Computed values

- gallium scandium aluminum oxide (Ga2ScAlO6) (space group R3, no. 146), R3 configuration, 88% heteroatomic pairs: DFT-PBEsol configurational energy relative to the ordered R3 structure containing 75% unlike pairs 3.154 meV/atom
- In2GaAlS6 (space group R3), R3 order with 50% unlike pairs: r2SCAN+rVV10 (remark: doubtful: it includes the strain energy of another functional's geometry) configurational energy relative to the ordered R3 structure containing 75% unlike pairs 2.070 meV/atom